Simulation summary

When MgCd₅S₆ (R3) is calculated with HSE06, the calculated min. direct gap is 2.540 eV.